## HfZrO4 [Pc], Mg on Hf's site next to interstitial H, polar orthorhombic phase, Hf and Zr in alternate (001) planes, charge 0, spin 1/2, about C1 symmetry, nucleus: Zr with 7 O at 2.02 to 2.28 Å, 2.27 Å from the atom with the most spin
DD-PBE0 on HSE06 geometries results
remark: this charge is never the stable one
quadrupole coupling eQVzz/h of ⁹¹Zr: -34.4 MHz
net spin on the atom (in its Voronoi cell): -0.010 electrons

## amorphous gallium-zinc oxide (1:2 Ga:Zn), O atom (bonded to 1 Ga and 2 Zn; to 1 Ga and 3 Zn without the defect; 2.66 Å from the defect) at an O vacancy (charge +2; the missing O was bonded to 4 Zn; nearest metals Zn at 2.4 Å, Zn at 2.5 Å, Zn at 2.7 Å, Zn at 2.8 Å and Zn at 3.2 Å)
DFT (r2SCAN) results
remark: such values missed their lab check; a learned potential made the glass
quadrupole coupling C_Q of ¹⁷O: 5.54 MHz
field-gradient asymmetry η: 0.75

## bare AlN(10-10), ordered monolayer of the sulfonic acid C12H26O3S (R-SO3H → RSO3* + H*, R = dodecyl, H* on a surface anion)
optB88-vdW on rev-vdW-DF2 geometries results
remark: not checked against measurements; a small difference, which magnifies errors
reaction energy per added molecule (on going from 2.59 to 3.24 per nm², negative if favourable): -6.8 eV
reaction energy per added molecule (on going from 3.24 to 4.32 per nm², negative if favourable): -4.1 eV

## monoclinic HfO2 [P21/c], Al on Hf's site next to Al on Hf's site, net spin 1 μB at charge -1 and 0 μB at charge -2, in a metastable form at charge -2
hybrid DFT (HSE06) results
remark: one charge is never the lowest (negative U)
mass-weighted displacement ΔQ between the charge states (-1/-2): 4.34 amu^½ Å
largest displacement of an atom between the charge states (-1/-2): 0.60 Å

## ZnO in the NaCl (B1) structure with 8.33% indium on the metal sites and compensating metal vacancies on 4.17% of them, fully relaxed, single Zn42In4O48 SQS
HSE06 on r2SCAN+rVV10 geometries results
remark: the same calculation in r2SCAN+rVV10 missed its lab check
energy relative to the wurtzite phase: 183.5 meV per formula unit

## InN (10-10) surface, otherwise clean, reaction H2O(g) + H* → OH* + H2(g) (exchange with a surface group; the molecule's H atom bonds to the surface group's H atom, and the rest of the molecule stays on the surface) at a surface In atom, surface cell area 1.61 nm²
HSE06-D3(BJ)//r2SCAN+rVV10 results
remark: not checked against measurements
activation barrier (from the adsorbed state): 0.98 eV
transition-state energy (relative to the separated reactants): 0.11 eV
reverse barrier (from the adsorbed products): 0.36 eV

## Ta [Im-3m], Ar hopping between interstitial positions, rate-limiting transition state for 3D diffusion, Ar adjacent to 4 Ta
DFT (r2SCAN) results
Bader charge of Ar: -0.60 e
Bader volume of Ar: 13.8 Å³

## N2 O1 Si2 [Cmc21], Mn dopant on a Si site (Mn_Si), spin state with total moment 3 μB for defect charge 0 and 4 μB for defect charge -1
HISS results
remark: this method missed its lab check
transition level above valence band (0/-1): 2.25 eV
transition level below conduction band (0/-1): 5.18 eV

## cyclo[C(CH3)CH(Si)CHCHCH]* on Sc/Si-terminated ScSi (010) (cell axes c < a < b)
rev-vdW-DF2 results
remark: some starts fell apart, so it may be short-lived
net Bader charge on the adsorbate: -0.96 e
work function change on adsorption (one adsorbate per 1.16 nm²): 0.05 eV
highest harmonic wavenumber of the adsorbate: 3106 cm-1

## an SnS-type monolayer of SnGeSSe (Ge and Se above, Sn and S below), relaxed from a polar start
HSE06 on r2SCAN+rVV10 geometries results
remark: not checked against measurements
valence band maximum relative to the vacuum above (at 0.80 of the way from Γ to X): -5.263 eV
conduction band minimum relative to the vacuum above (at 0.81 of the way from Γ to Y): -3.410 eV

## amorphous In-Ga-Zn oxide (In:Ga:Zn = 10:1:1), O atom (neighbours Zn at 1.90 Å (which has 5 O), In at 2.13 Å (5 O), In at 2.14 Å (6 O)), defect-free, quenched sample 5, 1 eV broadening, energy scale calibrated to ZnO's measured peak
LAK with a full core hole on r2SCAN geometries results
remark: such values missed their lab check; a learned potential made the glass
onset of the O K-edge absorption (where the cross-section reaches 0.25 Mb): 530.75 eV
centroid of the O K-edge absorption (over 528 to 548 eV): 538.29 eV
peak energy of the O K-edge absorption (1st of 5 peaks): 532.9 eV
peak energy of the O K-edge absorption (2nd of 5 peaks): 536.1 eV
peak energy of the O K-edge absorption (3rd of 5 peaks): 538.4 eV
peak energy of the O K-edge absorption (4th of 5 peaks): 544.3 eV

## rutile SnO2 [P42/mnm], S dopant on an O site (S_O), spin state with total moment 1 μB for defect charge +1 and 0 μB for defect charge 0
HISS results
remark: one charge is never the lowest (negative U); such values missed their lab check
vertical emission energy if radiative (electron capture at charge +1): 1.44 eV
vertical photoionization energy (electron release from charge 0): 3.31 eV
vertical emission energy if radiative (hole capture at charge 0): 0.74 eV
vertical photoionization energy (hole release from charge +1): 2.61 eV

## gaseous Zr(NMe2)3(OSiH3)⁻, doublet, anion of: tris(dimethylamido)(siloxo)zirconium
ωB97X-D3(BJ) results
remark: the ion is at best metastable
shortest Zr-N distance (center to ligand): 2.103 Å
longest Zr-N distance (center to ligand): 2.124 Å
Zr-O distance: 2.078 Å
smallest N-Zr-N angle: 99 degrees
largest N-Zr-N angle: 130 degrees
smallest N-Zr-O angle: 96 degrees

## gas-phase silyl group transfer between MoO2I2 and Si2Cl6 producing MoO2(SiCl3)I and SiCl3I
r2SCAN-D4//ωB97X-D3(BJ) results
remark: not checked against measurements; a lower saddle may exist
activation enthalpy at 298 K (from separated reactants, singlet path): 235.5 kJ/mol

## 4H-SiC, H–vacancy defect pair (H_i–Va_Si), h configuration on the Si sublattice, M(q = 0) = 1 μ_B, M(q = -1) = 2 μ_B
hybrid DFT (HSE06) results
remark: may be a broken-symmetry spin state; the spin is unsure
mass-weighted displacement ΔQ between the charge states (0/-1): 0.72 amu^½ Å
largest displacement of an atom between the charge states (0/-1): 0.07 Å

## Si(111) covered by 1 ML H (one per top Si atom), etch step Cl2(g) → Cl (on a further Si) + Cl (on a further Si), with the surface's Si-Si and Si-Si parted, and Si-H formed (the first reaction of Cl2 near the Si-Si back bond of (*Si)2SiCl2; once the site has reacted with 1 HCl), surface unit cell of 1.15 nm²
rev-vdW-DF2//r2SCAN+rVV10 results
remark: not checked against measurements
adsorption energy before reaction (negative if bound): -0.26 eV
reaction energy (from the separated reactants to the product): -0.96 eV